First-principles data

When rhombohedral FrYSe$_2$ (R-3m, no. 166) (uniaxial strain ε = -0.8% along [11-20]) is calculated with HSE06 hybrid DFT (remark: without LO-TO splitting), the top zone-centre optical mode is 204 cm^-1.
When NaLiBe2As2 (P-3m1) is calculated with DFT (PBEsol), the c$_{13}$ is 13.72 GPa, the c$_{33}$ is 44.69 GPa, the c$_{44}$ is 20.58 GPa, the Voigt-Reuss-Hill Poisson ratio ν$_{VRH}$ is 0.195, the longitudinal sound velocity v$_l$ (polycrystalline) is 5.428 km s⁻¹ and the transverse elastic wave velocity in the polycrystal is 3.340 km s⁻¹.
When orthorhombic BeZn$_3$S$_2$Te$_2$ (Amm2, no. 38) is calculated with DFT (PBEsol), the directionally averaged hole effective mass (harmonic mean) is 0.303 m_0, the isotropic shear modulus μ (Hill approximation) is 31.20 GPa, the E$_{VRH}$ is 80.49 GPa, the maximum phonon frequency at Γ (simulation cell) is 460.6 cm^-1, the Voigt-Reuss-Hill Poisson ratio ν$_{VRH}$ is 0.290 and the longitudinal sound velocity v$_l$ (polycrystalline) is 4.606 km s⁻¹.
When BaNa2SnS2Se2 (C2) is calculated with DFT (PBEsol), the ΔE$_f$ is -1.2 eV/atom.